First-principles data

When a two-dimensional (2D) nanosheet of Bi3InSb2Te9 (space group Cm) (layer count 1) is calculated with HSEsol+SOC (remark: doubtful), the electron affinity is 4.85 eV.
We ran HSE06 on a (101)-oriented slab of intermetallic RuIrCu (~10 Å thick) and found that its average DOS within approximately ±0.2 eV of the Fermi level is 0.661 states/eV per atom.